Calculated properties

Ca1 P2 Zr1 (R-3m), titanium substituting for zirconium, sublattice concentration 1/7
functional: r²SCAN+D3(BJ)-ATM
substitution energy: 1.06 eV

ordered In₂S₀.₅SeTe₁.₅ (Cm), bismuth substituting for tellurium (site 1 of 3), sublattice concentration 1/9
functional: SOGGA
remark: doubtful: it includes the strain energy of another functional's geometry
substitution energy: 0.72 eV

Al3 Ru2 (I4/mmm), platinum substituting for ruthenium, sublattice concentration 1/10
functional: vdW-DF3-opt1
remark: doubtful: it includes the strain energy of another functional's geometry
substitution energy: -0.84 eV

B2 Bi1 F1 O4 (P3₂), germanium substituting for boron (next to 1 F and 3 O), sublattice concentration 1/6
functional: TM
remark: doubtful: it includes the strain energy of another functional's geometry
substitution energy: 4.13 eV

Ba4 Pd1 Zn3 (Pmm2), mercury substituting for zinc (site 3 of 3), sublattice concentration 1/12
functional: r²SCAN+SOC
remark: doubtful: it includes the strain energy of another functional's geometry
substitution energy: -0.90 eV

La5Ru2 (P-1), Ir substituting for Ru, 1 in 8
functional: HSE06 hybrid DFT
substitution energy: -1.06 eV

BaIrNiSi2 (I-4m2), Ag substituting for Ir, 1 in 5
functional: PET-OMat-S (machine-learned potential)
substitution energy: 2.12 eV

As1 Ga1 Pt5 (P4/mmm), tin substituting for arsenic, sublattice concentration 1/4
functional: MACE-MPA-0 (machine-learned potential)
substitution energy: 0.23 eV

Ag2 Au5 In6 Sb2 (P1), germanium substituting for indium (site 4 of 6), sublattice concentration 1/12
functional: MACE-MPA-0 (machine-learned potential)
substitution energy: 0.55 eV

In1 O2 Sc3 (Pmmn), cadmium substituting for indium, sublattice concentration 1/4
functional: r2SCAN meta-GGA
substitution energy: 0.49 eV

Y2I3 (C2/m), Zr substituting for Y (9-fold site), 1 in 12
functional: rVV10
substitution energy: 1.24 eV

Au2 K1 P1 Se4 (I222), silicon substituting for phosphorus, sublattice concentration 1/4
functional: DFT (PBEsol)
substitution energy: -0.92 eV

As2 Ba1 Pt2 (I4/mmm), germanium substituting for arsenic, sublattice concentration 1/10
functional: mBEEF
remark: doubtful: it includes the strain energy of another functional's geometry
substitution energy: 0.17 eV

N1 Zr2 (I4₁/amd), arsenic substituting for nitrogen, sublattice concentration 1/10
functional: SevenNet-0 (machine-learned potential)
substitution energy: 2.88 eV

V6GeSb (Pm-3), Si substituting for Ge, 1 in 4
functional: r²SCAN+D3(BJ)+SOC
substitution energy: -0.47 eV

Ag1 In1 Te3 Zr1 (P-1), sulfur substituting for tellurium (3-fold site), sublattice concentration 1/18
functional: HSE06 hybrid DFT
remark: doubtful: it includes the strain energy of another functional's geometry
substitution energy: -0.51 eV